Calculated properties

## oxygen at the (001) twist boundary (Σ5) of fcc aluminum, interstitial occupancy, solute areal density of 1.25×10¹⁴ cm⁻²
PBEsol + Landauer transport results
remark: the same calculation in r2SCAN missed its lab check on pure metals' clean boundaries; the solute changed the boundary's structure; may not be converged
specific resistance added to the clean boundary's: 0.056 fΩ m²
specific resistance: 0.278 fΩ m²
mean electron reflection probability: 30.0 %
Landauer conductance per area: 1.078 ×10¹⁵ S/m²

## Mn at the (20-21)[1-210] symmetric tilt grain boundary in hcp Ru, substituting for Ru, 1.39 solute atoms per nm²
PBEsol + Landauer transport results
remark: the same calculation in r2SCAN missed its lab check on pure metals' clean boundaries; what a magnetic solute adds depends strongly on the functional; may not be converged
specific resistance added to the clean boundary's: 0.060 fΩ m²
specific resistance: 0.532 fΩ m²
mean electron reflection probability: 44.3 %
Landauer conductance per area: 0.8323 ×10¹⁵ S/m²